Formula & System & Method & Length of the shortest V–F bond [angstrom] & Maximum V–F bond length [angstrom] & V–OH bond length [angstrom] \\
\hline
aqueous [VF5(OH)]²⁻ & octahedral, doublet & B3LYP-D4/C-PCM with no outer waters & 1.838 & 1.930 & 1.874 \\